{"formula": "Bi2MgCaK2", "sg": "P-4m2", "xc": "r2SCAN+rVV10 shifted to the HSE06 gap", "refractive index at long wavelengths": 2.83, "electronic permittivity": 8.01, "refractive index at 589 nm": 3.46, "birefringence at long wavelengths": 0.064, "birefringence at 589 nm": 0.069, "onset of direct absorption at 1 per μm [eV]": 1.27}